DFT results

## amorphous InGaZnO4, O atom (neighbours Ga at 1.88 Å (which has 5 O), Zn at 2.00 Å (5 O), In at 2.10 Å (5 O), In at 2.17 Å (5 O)), defect-free, quenched sample 1, 1 eV broadening, energy scale calibrated to ZnO's measured peak
LAK with a full core hole on r2SCAN geometries results
remark: not checked against measurements; a learned potential made the glass
peak cross-section of the O K-edge absorption (1st of 3 peaks): 0.65 Mb
peak cross-section of the O K-edge absorption (2nd of 3 peaks): 1.02 Mb
peak cross-section of the O K-edge absorption (3rd of 3 peaks): 1.02 Mb